Compound  System  Method  Mean in-plane Young's modulus of the sheet [N/m]
InF  sheet  DFT (r2SCAN)  17.67
PbFI  sheet  PET-OMAD-S (machine-learned potential)  40.58
ThNI  2D sheet  DFT (PBEsol)  127.7
ZnIn₂Se₄  2D sheet  DFT (PBEsol)  75.15